Task: estimate the optB88-vdW//rev-vdW-DF2 result for the reaction Mo(PhEt)2* → Mo(cyclo[C(CHCH3)CHCHCHCHCH])(PhEt)* + H* on Mo(321) (PhEt: ethylbenzene) (remark: this method puts whole depositions too far uphill; close to its periodic image, so may depend on the cell's size).
Answer: ΔrE for separately adsorbed species -0.68 eV

Task: estimate the r2SCAN+rVV10//rev-vdW-DF2 result for the reaction CHCCHCHC* → CCHCHC* + CH* on Ru(10-11) (remark: not checked against measurements).
Answer: ΔrE for separately adsorbed species -1.15 eV